PET-OMAD-S+D3(BJ) (machine-learned potential) run on Y2Zr2O7 in C2/m, (010) surface, 14.1 Å film finished: surface energy = 1.5 J/m2
r2SCAN meta-GGA run on tetragonal Mg6LaIn2 in P4/mmm finished: average DOS within approximately ±0.4 eV of the Fermi level = 0.373 states/eV per atom